First-principles data

crystal & symmetry & system & method & volume [Å³/atom] \\
\hline
monoclinic Ni$_{2}$GeSi & #11 & -2% biaxial strain in the (001) plane & r²SCAN & 12.4 \\